Simulation summary

Calculations on Sc3BN4 (Pm) (at 9 GPa) with DFT-PBEsol yield a cell volume per atom of 11 Å^3/atom. Calculations on rhombohedral Mg1 Pb1 Se1 Te1 (R3m, #160) with r²SCAN+rVV10+SOC yield an E_form of -0.7 eV atom⁻¹.